Calculated properties

| compound | space group | method | result | expt. |
|---|---|---|---|---|
| orthorhombic CsHg2 | Imma | r2SCAN | mean atomic volume 38.3 Å³ per atom | - |
| monoclinic Ca(IO3)2 | P21/c | r2SCAN+rVV10 | ΔH_f -1.15 eV per atom | Ca(IO3)2 (monoclinic, P21/c): formation enthalpy -1008 kJ/mol |
| cubic La3Cd2C | P4132 | r2SCAN | spin polarization of the current (negative for minority spin) 0.0 %; min. plasma freq. over all directions 1.96 eV; ω_p (maximum over directions) 1.96 eV; ρ × λ 32.2 10⁻¹⁶ Ω m²; (ρλ)_min (best transport axis) 32.2 10⁻¹⁶ Ω m²; worst-axis ρλ product 32.2 10⁻¹⁶ Ω m² | - |
| hexagonal BiTaS2 | P-6m2 | r2SCAN+rVV10 | net magnetization 0.00 Bohr magnetons per atom | - |